First-principles data

## (001)-oriented PdSi surface in Pnma, No. 62, MnP-type structure, axes b < a < c, 18.4 Å slab, with a stepped cut in a cell of 6.56 × 6.56 Å at 116°, for the Pd atom 1.78 Å below the outermost atom
DFT-r2SCAN results
q_Bader: -0.55 e
closest Pd-Si contact: 2.357 Å

## TaN in Fm-3m, (100) surface, 15.4 Å slab, with a stepped cut in a cell of 3.11 × 6.22 Å, on one of the slab's two faces, for the N atom 0.04 Å below the outermost atom
DFT-r2SCAN results
remark: in r2SCAN the structure is unstable, or nearly so, even before it's strained; may depend on the slab's thickness; r2SCAN probably overstates the clean faces' magnetism; the clean faces are a reconstruction, which may need heat to form; the slab has begun to turn into another phase
q_Bader: -1.77 e
closest N-Ta contact: 2.213 Å